Compound; Space group; System; Method; Remark; Result; measured
Sr4PI5; C2/m; -; a fit to the RPA's screening (on r2SCAN's bands); -; screening wave vector 1.14 Å⁻¹; -
GaGd3O; Pm-3m; -; r2SCAN; -; magnetization M 0.00 μB/atom; -
LiCu2Si; Fm-3m; -; r2SCAN; -; "mass per unit volume 5.81 g/cc; energy above the convex hull of competing phases 10 meV per atom; cohesive energy per atom 3.72 eV/atom; DOS at EF 0.22 per eV per atom"; -
NbIn7Ag8Te8Se8 (0 0 1) surface; C2; -; r2SCAN+rVV10; -; surface energy σ 0.52 J/m^2; -
BiAgS; Pnma; -; r2SCAN+rVV10; -; formation energy from the elements -0.08 eV/atom; -
Hf3ZnN2; P63/mmc; Cl interstitial; r2SCAN; for that concentration alone, with the framework broken; Cl binding energy (one added atom) 2.73 eV; -
Ca4GaSn3; Pmm2; -; PBEsol; -; volume per atom 28.5 Å^3/atom; -
BaCoO2; Cmcm; -; r2SCAN; -; "mass per unit volume 6.05 g/cc; energy above the convex hull of competing phases -31 meV per atom; cohesive energy per atom 5.16 eV/atom"; -
AuAg2Sr; I4/mmm; -; r2SCAN; -; volume per atom 22.0 Å^3/atom; -
YNb2O6; C2/m; neutral O vacancy, O-rich; r2SCAN; -; defect formation energy 3.88 eV; -
Sc2Ti2O7; C2/m; (13-1) surface; r2SCAN+rVV10; -; surface energy σ 1.33 J/m^2; -
TlPd5Mg2 (2 0 1) surface; Pbam; -; RPBE; -; energy of hydrogen adsorption with the revised Perdew–Burke–Ernzerhof (RPBE) functional -0.47 eV; -
PdBi2O4 (1 1 0) surface; P4/ncc; -; r2SCAN; -; surface energy σ 0.64 J/m^2; -
C15 Ni2Ca (1 1 1) surface; Fd-3m; -; r2SCAN; -; meta-GGA (r2SCAN) adsorption energy for *H -0.93 eV; -
monoclinic Ga2S3; Cc; -; r2SCAN+rVV10; -; "mass per unit volume 3.67 g/cc; energy above the convex hull of competing phases -36 meV per atom; cohesive energy per atom 3.87 eV/atom"; density 3.7 g/cm³ (monoclinic, 298 K), cohesive energy 3.92 eV per atom (heats of formation)
RuMgLaSrO6; Pc; -; r2SCAN, quasi-harmonic to first order; -; "r2SCAN-calculated average linear thermal expansivity at T = 300 K 8.1 ppm/°C; average linear thermal expansion coefficient from 300 to 1000 K calculated with r2SCAN 9.6 ppm/°C; r2SCAN-calculated mean Grüneisen constant at 300 K 1.31; constant-volume thermal pressure coefficient at 300 K from the r2SCAN functional 3.50 MPa/K"; -